Computed values

Calculations on C22H32N2NiO10 [P1] with r2SCAN+rVV10 yield a G of 7.4 GPa, an E-modulus of 19.8 GPa, a lateral contraction ratio ν of 0.33, a D_calc of 1.63 g cm⁻³, a bulk modulus of 16.2 GPa and an AU of 2.3.

With r2SCAN, we obtain for the 197Au nuclear gamma resonance (NGR) spectrum of ScAuZn₂ [Fm-3m] a gold quadrupole splitting Δ of 0.00 mm/s.

With r2SCAN+rVV10, we obtain for HfZr₃Bi₄ [Pmmn] a principal component of the electric field gradient at the hafnium site of 10.9 ×10²¹ V/m², an EFG asymmetry parameter η at the Hf site of 0.07, an abs(CQ) for Hf of 888 MHz and a highest nuclear quadrupole resonance frequency of hafnium of 190 MHz.

Calculations on Ba₃Al₂PuO₈ [P-3m1] with r2SCAN+U yield an energy above the hull (EAH) of 58 meV atom⁻¹ and a D_calc of 6.19 g cm⁻³.

Calculations on AgPb₂PuO₆ [R3] with r2SCAN+U yield a magnetic moment per atom of 0.00 μB per atom.

Calculations on Hf₄Cu₂S [C2/m] with r2SCAN yield a Hf 5d orbital occupancy per atom of 3.2, a barycentre of the filled part of the Hf 5d band referenced to the Fermi energy of -2.26 eV, a Cu 3d orbital occupancy per atom of 9.6, a barycentre of the filled part of the Cu 3d band referenced to the Fermi energy of -3.76 eV, a S 3p orbital occupancy per atom of 4.3 and a barycentre of the filled part of the S 3p band referenced to the Fermi energy of -6.38 eV.

With r2SCAN, we obtain for FePd₆In [P4/mmm] an E_form of -0.31 eV/atom.

Calculations on La₃Al₂Ge₄ [C2/m] with r2SCAN yield a lanthanum 5d density of states at the Fermi energy per eV per lanthanum atom of 0.43, a lanthanum 4f density of states at the Fermi energy per eV per lanthanum atom of 0.14, an aluminum 3p density of states at the Fermi energy per eV per aluminum atom of 0.22, a germanium 4s density of states at the Fermi energy per eV per germanium atom of 0.077 and a germanium 4p density of states at the Fermi energy per eV per germanium atom of 0.22.

Calculations on Na₃NpTi₂Te₆ [C2/m] with HSE06 yield a computed band-gap energy of 0.67 eV.

With r2SCAN, we obtain for Ni₉InSi₂ [P4/mmm] a mean net atomic charge of Ni from Bader analysis of -0.16 e, a mean net atomic charge of In from Bader analysis of 0.55 e and a mean net atomic charge of Si from Bader analysis of 0.45 e.

Calculations on CoPt₂Cu [P4/mmm] with r2SCAN yield a saturation magnetization of 0.58 T and a DOS spin polarization at EF of -49 %.

With HSE06, we obtain for Na₄AgPd₃O₈ [C2/m] a largest absolute integrated magnetization in any Ag atomic sphere of 0.46 μB and a largest absolute integrated magnetization in any O atomic sphere of 0.13 μB.

With r2SCAN, we obtain for Mg₆In₅Bi [Cmmm] a reflectance (λ = 450 nm) of 81 %, a reflectance (λ = 550 nm) of 79 %, a reflectance (λ = 633 nm) of 77 % and a reflectance (λ = 650 nm) of 77 %.

Calculations on Sr2CuAu4Sn3 [P-4m2] with r2SCAN yield a strontium 4d density of states at the Fermi energy per eV per strontium atom of 0.37, a copper 3d density of states at the Fermi energy per eV per copper atom of 0.079, a gold 5d density of states at the Fermi energy per eV per gold atom of 0.091, a tin 5s density of states at the Fermi energy per eV per tin atom of 0.040 and a tin 5p density of states at the Fermi energy per eV per tin atom of 0.48.

With r2SCAN+U, we obtain for CsMnCr₂O₈ [P-1] a mean Mn spin moment together with the spin it induces in its surroundings of 4 μB.

Calculations on RbAgMnCl₅ [C2/c] with r2SCAN+U+rVV10 yield an E_form of -1.35 eV/atom.